Calculated properties

We ran r2SCAN for the defects, against the other code's G0W0 band edges on ZnBeO₂ [#122] and found that its p-type Fermi-level pinning energy relative to the G₀W₀ valence band maximum is 1.12 eV and its n-type pinning energy below the G0W0 conduction band minimum is 0.25 eV.
We ran r2SCAN+rVV10 on thortveitite (Sc2Si2O7) [C2/m] and found that its magnetic moment per atom is 0.00 μB/atom.
We ran r2SCAN on ZnGa [#63] and found that its volume is 16.0 A^3/atom.
We ran HSE06 on Mg₂In₂S₅ [#156] and found that its calculated bandgap energy is 1.41 eV.